PBEsol (partly with r2SCAN force constants) + T-matrix and Boltzmann transport predicts that germanium incorporated on the carbon sublattice in beta-SiC (defect conc. 1E20/cm³, charge 0) (remark: the same calculation in r2SCAN missed its lab check; may not be converged in the phonon mesh) has a LTC at room temperature with the defect modelled solely by its mass difference ΔM of 221 W/m-K and a lattice thermal conductivity κ_L at room temperature including only the force-constant perturbation of the defect of 308 W/m-K.